First-principles data

Crystal, Space group, Case, Method, Calculated maximum gap around the Fermi energy [eV], Calculated HOMO-LUMO energy gap ΔE_HL [eV]
Hf3SnO8, "P2, no. 3", "Zr on the Hf site (site 1 of 3), site fraction 1/6", hybrid DFT (HSE06), 5.441, 5.441